With r2SCAN ΔSCF on r2SCAN+rVV10 geometries, we obtain for an N atom (in C6H18N3V; bonded to 2 C and V; one of 3 alike) of the adsorbed product of the step Si-H* + V(NMe2)4 → Si-V(NMe2)3* + HNMe2 on H-terminated Si(100)-(2×1) (one H per dimer atom) (surface concentration Γ = 0.85 nm⁻²) (remark: not checked against measurements; the product may have lower forms) a core-level N 1s binding-energy shift (relative to N bonded to 3 H in gaseous NH3) of -2.87 eV, an initial-state part of the N 1s shift (relative to N bonded to 3 H in gaseous NH3) of 0.97 eV and a final-state (screening) part of the N 1s shift (relative to N bonded to 3 H in gaseous NH3) of -3.84 eV.
With r2SCAN ΔSCF on r2SCAN+rVV10 geometries, we obtain for an N atom (in C8H21HfN2O; bonded to 2 C and Hf) of the adsorbed product of the step O-Hf(NEt2)3* + H2O → O-Hf(NEt2)2(OH)* + HNEt2 (earlier: Hf(NEt2)4 binds at O-H and loses NEt2 as HNEt2) on hydroxyl-covered monoclinic HfO₂(-111) with OH densities of 2.3 nm⁻² (terminal) and 2.3 nm⁻² (bridging) (surface concentration Γ = 0.76 nm⁻²) (remark: not checked against measurements; the product may have lower forms) a core-level N 1s binding-energy shift (relative to N bonded to 2 C and Hf in gaseous Hf(NEt2)4) of 0.02 eV and an initial-state part of the N 1s shift (relative to N bonded to 2 C and Hf in gaseous Hf(NEt2)4) of 0.72 eV.
With PBEsol ΔSCF on r2SCAN geometries, we obtain for a defect pair of a Li atom occupying a Ga lattice site and a vacant N site in gallium nitride (charge +1, atom: N with 3 Ga at 1.88 to 1.90 Å and 1 Li at 1.93 Å, 1.9 Å from the defect) (remark: such values missed their lab check) a core-level N 1s binding-energy shift (relative to the perfect crystal) of -0.69 eV.
With PBEsol ΔSCF on HSE06 geometries, we obtain for an N atom (bonded to 4 Ga at 1.86 to 2.01 Å; 3.2 Å from the defect's centre; 3.5 Å into the GaN from the interface at the N face (000-1) of GaN) at an N vacancy (charge +3; 3.6 Å into the GaN from the interface at the N face (000-1) of GaN) in a stack of fully strained Al₀.₂₅Ga₀.₇₅N on (0001) GaN (remark: atoms' shifts narrowly missed their lab check; one small model of the interface; the alloy is an ordered stand-in) a core-level N 1s binding-energy shift (relative to the mean line inside the GaN without the defect) of 1.11 eV, an initial-state part of the N 1s shift (relative to the mean line inside the GaN without the defect) of 1.26 eV and a final-state (screening) part of the N 1s shift (relative to the mean line inside the GaN without the defect) of -0.15 eV.